DFT results

| compound | symmetry | method | volume [Å³/atom] |
|---|---|---|---|
| Pb2FeO2BrCl | Cm | r2SCAN+U+rVV10 | 20.7 |